Computed values

r²SCAN gives monoclinic Ni<sub>3</sub>NCl<sub>2</sub>I (Pm) (remark: doubtful) a volume of 19.8 Å³ per atom. BEEF-vdW predicts that orthorhombic Al<sub>3</sub>Ni<sub>2</sub> (Immm) (ε<sub>biax</sub> = +1% in the (100) plane) has a volume of 13.6 Å³ per atom. MS0 gives orthorhombic CsBi<sub>2</sub>F<sub>7</sub> (Cmmm) (P = 2.5 GPa) a volume of 18.9 Å³ per atom. PET-OMAD-S (machine-learned potential) predicts that GaAlP2 (R-3m) (+1% biaxial strain in the (0001) plane) has a volume of 20.9 Å³ per atom.